| Formula | Space group | System | Functional | Remark | Density of states within about 0.4 eV of the Fermi level [states/eV per atom] |
|---|---|---|---|---|---|
| Mo10Si5P | I422 | - | DFT-PBEsol | - | 0.700 |
| ZrPtSi | P63mc | neutral Pt vacancy, 36-atom cell | TM | - | 0.273 |
| HfTiIr4Zn2 | P4/mmm | - | OFR2 | doubtful: the average over energy may be far from the value at the Fermi level itself, and can even change the other way | 0.212 |
| Nb4WGe3 | C2/c, #15 | - | SOGGA | doubtful: the average over energy may be far from the value at the Fermi level itself, and can even change the other way | 0.555 |
| Pt5S3Se6Te | P3m1, #156 | Se_S^× center (site 3 of 3), 45-site supercell | rVV10 | - | 0.304 |
| SrRu2BGe2 | P4/mmm, #123 | C_i^× center, 24-site supercell | DFT-PBEsol | - | 0.295 |
| Pt4SSe6Te | P1, #1 | As_S center, 1 out of 4 | rVV10 | - | 0.308 |
| Hg3Mg2S4Se | Imm2, #44 | - | r2SCAN-L | - | 0.244 |
| Mg3Zr2Ga3 | Pmmm, #47 | - | HSE12 | - | 0.267 |
| Ca2Pt7CuP3 | I-4m2 | neutral Pt vacancy (site 3 of 4), 26-atom cell | DFT (LDA) | - | 0.424 |
| Hf2NbTe6 | - | V_Te^× center (next to 3 Hf) in a sheet, 27-site supercell | v2-sregTM | - | 0.410 |
| BaPt2As2 | I4/mmm, #139 | - | r2SCAN+SOC | - | 0.406 |